Task: estimate the HSE06 result for Ti on Hf's site next to interstitial H in monoclinic HfO2 [P21/c] (in its lowest form at each charge) (remark: not checked against measurements).
Answer: lowest principal elastic dipole moment at charge +1 and E$_F$ = E$_v$ (positive sign: defect expands the lattice) -9.0 eV, median eigenvalue of P$_{ij}$ for q = +1 and E$_F$ = E$_v$ (positive = lattice expansion) -2.5 eV and largest eigenvalue of the defect force-dipole tensor at charge +1, with the Fermi level at the valence band edge (positive when the defect expands the lattice) -1.5 eV

Q: What does ωB97X-D3(BJ) give for gaseous Zr(iPr)Cl3⁻ (doublet, anion of: trichloro(isopropyl)zirconium)?
A: The centre-to-ligand Zr–C distance is 2.255 Å, the centre-to-ligand Zr–Cl distance is 2.444 Å, the minimum bond angle θ(C–Zr–Cl) is 95 °, the max. bond angle C-Zr-Cl is 124 °, the θ$_{min}$(Cl–Zr–Cl) is 105 ° and the ∠(Cl–Zr–Cl)_max is 135 °.

Task: estimate the HSE06 on r2SCAN geometries result for an O atom (bonded to 3 In and 1 Zn; 3.05 Å from the defect) at an O vacancy (charge 0; the missing O was bonded to 1 In, 1 Ga and 2 Zn; nearest metals Ga at 1.5 Å, Zn at 1.5 Å, In at 2.2 Å, Zn at 2.5 Å and Zn at 3.6 Å) in a-InGaZnO$_4$ model prepared by cooling at 3 K/ps (remark: such values missed their lab check; a learned potential made the glass; the sign means little, as η is near 1).
Answer: ¹⁷O quadrupole coupling constant (C_Q) -1.51 MHz

Q: What does ωB97X-D3(BJ) give for the activated complex in the gas-phase addition reaction between MoO$_2$Cl$_2$ and SiH$_4$ that gives MoO(SiH$_3$)(OH)Cl$_2$ (singlet path)?
A: The d(H–Si) of the breaking bond is 1.89 Å, the Mayer bond index of the breaking H···Si bond is 0.26, the interatomic distance R(Mo-Si) of the incipient bond is 2.73 Å, the MBO of the forming Mo–Si bond is 0.68, the interatomic distance R(H-O) of the incipient bond is 1.26 Å and the MBO of the forming H–O bond is 0.41.

Q: What does r2SCAN+rVV10 give for an O atom (bonded to 2 H, and to Si of the surface; donating an H bond to O) of intact adsorbed H2O on dried amorphous SiO2, with strained, exposed Si and 1.4 free OH per nm² (coverage 0.69 per nm²) (remark: one small patch, and a learned potential made the glass; the surface is metastable, as it has a lower form; at best metastable, as a reacted form is lower)?
A: The d$_{min}$(O–H) is 0.97 Å, the longest O–H bond is 1.01 Å, the adsorbate–surface O–Si bond length is 1.81 Å, the H-bond distance between its own H and the accepting O atom is 1.65 Å and the height z (z = 0 at the top heavy atom of the adsorbate-free surface) is 0.2 Å.

Task: estimate the HSE06 result for Ge on the Hf site in monoclinic Hf1 O4 Zr1 [Pc, monoclinic] (polar orthorhombic phase, Hf and Zr in alternate (001) planes, charge +1, spin 1/2, about C1 symmetry, nucleus: Hf with 7 O at 2.01 to 2.60 Å, 2.6 Å from the atom with the most spin) (remark: the isotropic part lacks core polarization).
Answer: ¹⁷⁷Hf Fermi contact hyperfine interaction -7.01 MHz and dipolar ¹⁷⁷Hf hyperfine coupling constant T (A∥ = a$_{iso}$ + 2T) 0.31 MHz

Q: What does transition-state theory on r2SCAN+rVV10 give for (cyclopentadienyl)tris(dimethylamido)hafnium adsorbed on a full inhibitor layer of HCOOH (bound by HCOOH → CHO2* + ½ H2; 7.6 per nm²) on bare Ru(0001) (1.57 nm² cell) (remark: not checked against measurements; with estimated vibrations)?
A: The Arrhenius E$_a$ for molecular desorption at 250 °C is 1.01 eV, the log10 of the pre-exponential factor for molecular desorption in s⁻¹ at 250 °C is 19.1, the log10(k$_{des}$/s⁻¹) for molecular desorption at 150 °C is 7.1, the log10(k$_{des}$/s⁻¹) for molecular desorption at 250 °C is 9.4 and the log10(k$_{des}$/s⁻¹) for molecular desorption at 350 °C is 11.0.

Task: estimate the HSE06 on r2SCAN geometries result for an In atom (bonded to 6 O; 3.92 Å from the defect) at an O vacancy holding one H (charge +1; as H on metal; the missing O was bonded to 2 In and 2 Zn; nearest metals Zn at 2.0 Å, In at 2.2 Å, In at 2.2 Å, Zn at 2.5 Å and Zn at 3.5 Å) in amorphous InGaZnO_x (In/Ga/Zn molar ratio 2/1/1) (remark: such values missed their lab check, which had only other elements; a learned potential made the glass).
Answer: C_Q (e²qQ/h) of ¹¹⁵In -255 MHz

Q: What does r2SCAN molecular dynamics give for one impact of a neutral 35 eV Ar atom on bare Si(100) p(2x2) slab with tilted dimers (incident along the normal, on a line that passes 1.79 Å from Si at the top and 0.84 Å from Si 1.4 Å below the top, slab at 0 K, depths below the host's highest atom, negative above it) (remark: one trajectory, not a mean)?
A: The E$_{kin}$,proj(t = 31.9 fs) is 18.88 eV, the E$_{kin}$,proj(t = 33.2 fs) is 17.51 eV, the E$_{kin}$,proj(t = 81.6 fs) is 1.64 eV, the E$_{kin}$,proj(t = 210.7 fs) is 1.42 eV, the E$_{kin}$,proj(t = 303.7 fs) is 1.73 eV and the E$_{kin}$,proj(t = 387.7 fs) is 1.75 eV.

Task: estimate the TASK on r2SCAN geometries result for Ga-doped Ge (Fd-3m, 3.4×10²⁰ cm⁻³, 0.781 at.% substitutional Ga) (periodic array of neutral dopants, at the undoped r2SCAN lattice, no spin-orbit coupling, conduction band edge taken at L) (remark: not checked against measurements).
Answer: VBM position above E$_F$ 0.233 eV and E$_{CBM}$ − E$_F$ 0.994 eV

Task: estimate the RPBE//rev-vdW-DF2 result for the reaction WOF4* → WOF3* + F* on W(110) (remark: this method puts whole depositions too far uphill).
Answer: ΔE$_r$ (each adsorbed species calculated separately) -0.79 eV

Task: estimate the r2SCAN result for a substitutional nitrogen impurity (N_O) in amorphous In-Ga-Zn-O of composition In:Ga:Zn = 1:1:2 (at an O site originally bonded to Zn at 1.96 Å, Zn at 1.97 Å, Zn at 2.12 Å, In at 2.17 Å, Fermi level at the conduction band minimum, against ½N2 and ½O2) (remark: a learned potential made the glass; not checked against measurements, and a related check on crystals missed; a single hole may be bound too weakly; one site in one model).
Answer: formation energy in charge state 0 4.42 eV

Task: estimate the LAK on r2SCAN geometries result for an H on metal at an O vacancy holding two H (charge 0) in amorphous In-Ga mixed oxide with a molar In-to-Ga ratio of 1:5 (remark: such values missed their lab check, which had only other elements; a learned potential made the glass).
Answer: arithmetic mean of the ²H C_Q magnitudes at 4 sites 0.084 MHz, unsigned quadrupolar coupling C_Q of the ²H nucleus, lowest value among 4 sites 0.066 MHz, largest absolute ²H quadrupole coupling constant C_Q among 4 sites 0.095 MHz and 1σ dispersion in the magnitude of C_Q (e²qQ/h) for ²H over 4 sites 0.013 MHz

Task: estimate the DLPNO-CCSD(T)/CBS//B3LYP-D4 plus ωB97M-V/SMD solvation result for the process S(O)$_2$(OH)(OOH) + GeH$_2$(GeH$_3$)$_2$ → H$_2$SO$_4$ + GeH$_2$(GeH$_3$)(OGeH$_3$) in the aqueous phase (undissociated molecules at 1 mol/L in pure water, no explicit solvent) (remark: checked against only a few measurements).
Answer: change in Gibbs energy on reaction at 25 °C -367.3 kJ mol⁻¹

Task: estimate the optB88-vdW//rev-vdW-DF2 result for the step in which adsorbed CH$_2$C(O)CHC(O)CHO and adsorbed O react to give adsorbed CH$_2$C(O)CHC(O)CO and adsorbed OH on Cu(111) (remark: the same calculation in rev-vdW-DF2 missed its lab check).
Answer: E$_{TS}$ − E$_{IS}$, with the reactants adsorbed separately as the initial state 0.87 eV

Task: estimate the r2SCAN result for interstitial Pt in Pt2Si [I4/mmm] (remark: not checked against measurements).
Answer: ΔV$_m$ for basal-plane hops 5.0 Å^3, harmonic TST attempt frequency (Vineyard) for basal-plane hops 3.5 THz and unstable-mode frequency (magnitude) at the saddle point for a jump in the ab plane 0.9 THz